formula & symmetry & case & functional & E$_{C}$ − E$_{D}$ [eV] & acceptor ionization energy [eV] & trap depth of the deepest defect level, relative to the nearest band edge [eV] & H⁺ interstitial formation energy at the valence band edge [eV] \\
\hline
monoclinic AlI$_5$NbSe$_2$ & #12 & interstitial H & r²SCAN+rVV10, against HSE06's band edges & 1.69 & 0.29 & 0.29 & 1.39 \\